Calculated properties

Crystal & Case & Functional & Remark & Molecular adsorption energy (negative if bound) [eV] \\
\hline
bare W(110) & bis(cyclopentadienyl)dimethylhafnium adsorbed on a full inhibitor layer of aniline (bound by aniline → C6H6N* + ½ H2; 2.7 per nm²), 1.48 nm² cell & r2SCAN+rVV10 & not checked against measurements; its electronic state is in doubt & -0.85 \\
α-cristobalite SiO$_{2}$(101) surface with 4.9 OCH$_{3}$ groups per nm² & Mo(CO)6 adsorbed, 1.63 nm² surface unit cell & r2SCAN+rVV10 & not checked against measurements; a lower, reacted state exists & -0.52 \\
Cu(111) (clean surface) & tricarbonyl(trimethylenemethane)ruthenium adsorbed on a full inhibitor layer of 1-hexene (bound by BuCHCH2 → C6H11* + ½ H2; 2.7 per nm²), 1.48 nm² surface unit cell & optB88-vdW//r2SCAN+rVV10 & not checked against measurements & -0.91 \\
amorphous HfO2 with 6.7 OH per nm² & tetrakis(dimethylamido)hafnium adsorbed on a full inhibitor layer of phenylphosphonic acid (bound by PhPO3H2 + OH* → PC6H5O3* + H* + H2O; 3.3 per nm²), less one molecule per cell,, 1.19 nm² cell & rev-vdW-DF2//r2SCAN+rVV10 & not checked against measurements; one patch of a glass that a learned potential made & -0.85 \\
pristine TiN(100) & hydridodimethylaluminium adsorbed on a full inhibitor layer of aniline (bound by aniline → C6H6N* + ½ H2; 4.5 per nm²), less one molecule per cell,, 1.78 nm² surface unit cell & r2SCAN+rVV10 & not checked against measurements & -1.92 \\
bare Ru(0001) & tetrakis(dimethylamido)hafnium adsorbed on a full inhibitor layer of p-toluidine (bound by toluidine → C7H8N* + ½ H2; 1.9 per nm²), less one molecule per cell,, 1.57 nm² cell & rev-vdW-DF2//r2SCAN+rVV10 & not checked against measurements & -1.79 \\